First-principles data

Compound & Space group & Case & Theory & Remark & Result \\
\hline
interstitial B atom in the vicinity of the SiO$_{2}$/Si$_{3}$N$_{4}$ interface & - & 1.1 Å into the amorphous Si3N4 from interface 2, bonded to 1 N + 2 O at charge +3, bonded to 1 N + 1 O + 1 Si at charge -1, Fermi level at the VBM of amorphous Si3N4, against α-rhombohedral B & HISS & one site in one model; not checked against measurements & formation energy (charge +1) -0.15 eV \\
alpha-Al$_{2}$O$_{3}$ & R-3c & point defect Ru$_{Al}$, charge +2, spin 3/2, about C3 symmetry, nucleus: O with 4 Al at 1.85 to 2.00 Å, 3.48 Å from the atom with the most spin, mean of 3 alike & PBEsol on HSE06 geometries & - & isotropic ¹⁷O hyperfine coupling a -0.87 MHz; axial ¹⁷O hyperfine coupling b (A∥ = a + 2b) -0.79 MHz; quadrupole coupling eQVzz/h of ¹⁷O 2.07 MHz; net spin on the atom (in its Voronoi cell) 0.011 electrons \\
reaction Zr(N(CH3)2)3(Cp)* → Zr(cyclo[CCHCHCHCH])(N(CH3)2)3* + H* on Al-terminated D023-ZrAl3(110) & - & - & rev-vdW-DF2 & - & C-H distance in the transition state (breaking bond) 1.31 Å; magnitude of the transition state's imaginary frequency (rigid slab) 638 cm-1; net Bader charge on the adsorbate in the transition state -0.98 e; zero-point correction to the forward barrier -0.21 eV \\
a-InGaO (In:Ga = 1:2) & - & Ga atom (bonded to 4 O; 3.82 Å from the defect) at an O vacancy (charge 0; the missing O was bonded to 1 In and 2 Ga; nearest metals Ga at 1.5 Å, In at 1.5 Å, Ga at 2.5 Å, Ga at 3.3 Å and In at 3.4 Å) & HSE06 on r2SCAN geometries & such values missed their lab check; a learned potential made the glass & quadrupole coupling C_Q of ⁷¹Ga 11.0 MHz \\
bare Cu(111) & - & reaction NMe2* → MeN=CH2* + H* (ligand's decomposition on a metal; following HNMe2 → NMe2* + H), 0.88 nm² cell & r2SCAN+rVV10 & - & Bader charge of the reacting C atom at the transition state 0.48 e; Bader charge of the reacting N atom at the transition state -1.16 e; Bader charge of the reacting H atom at the transition state -0.17 e \\
bare Mo(110) & - & surface Mo atom (bonded to 10 Mo, and to Ti of the adsorbate; 0.1 Å below the adsorbate-free surface's top heavy atom) beside intact adsorbed TiF4, coverage 0.89 per nm² & r2SCAN ΔSCF on r2SCAN+rVV10 geometries & its lab check passed, but had no case like this & core-level Mo 3d5/2 binding energy (from the Fermi level, calibrated to one measured line) 227.42 eV; core-level Mo 3d5/2 binding-energy shift (relative to the substrate's own line) -0.48 eV; initial-state part of the Mo 3d5/2 shift (relative to the substrate's own line) -0.45 eV; final-state (screening) part of the Mo 3d5/2 shift (relative to the substrate's own line) -0.03 eV \\
bare monoclinic HfO2(-111) & - & one impact of a neutral 50 eV Xe atom, incident along the normal, aimed at a point 0.1 Å from the highest Hf atom, on a line that passes 1.69 Å from O at the top and 0.10 Å from Hf 0.9 Å below the top, slab at 0 K & r2SCAN molecular dynamics & not checked against measurements; one trajectory, not a mean & number of the slab's bonds left broken 0.00 \\
gaseous SnH2(OMe) & - & name: dihydrido(methoxo)tin & binary-encounter-Bethe (BEB) theory on Hartree-Fock orbitals with an ωB97M-V threshold & this method missed its lab check & peak total electron-impact ionization cross section 8.97 Å² \\